Formula & Symmetry & Method & Mobility of electrons at 600 K by AMSET [cm²/(V s)] & Peak power factor with electrons at 600 K by AMSET [μW/(cm K²)] & Seebeck coefficient with 10¹⁹ electrons per cm³ at 600 K by AMSET [μV/K] & Peak figure of merit with electrons at 600 K for an assumed lattice & Mobility of electrons at 600 K by AMSET along the second-best axis [cm²/(V s)] & Rate at which polar phonons scatter electrons in the pure crystal at 600 K [per ps] \\
\hline
scandium indium sulfide ScInS₃ & #36 & AMSET without the carriers' screening of phonons (r2SCAN's bands fitted to HSE06's, with spin-orbit coupling) & 5 & 9.7 & -494 & 0.46 & 7 & 291.9 \\
Ga₂Ag₂TeSe₃ & #5 & AMSET without the carriers' screening of phonons (r2SCAN's bands fitted to HSE06's, with spin-orbit coupling) & 257 & 5.9 & -143 & 0.28 & 254 & 46.9 \\
chalcostibite CuSbS₂ & - & AMSET without the carriers' screening of phonons (r2SCAN's bands fitted to HSE06's, with spin-orbit coupling) & 18 & 33.6 & -497 & 1.17 & 23 & 130.1 \\
Tl3VSe4 & I-43m & AMSET without the carriers' screening of phonons (r2SCAN's bands fitted to HSE06's, with spin-orbit coupling) & 1 & 7.0 & -588 & 0.36 & 1 & 586.9 \\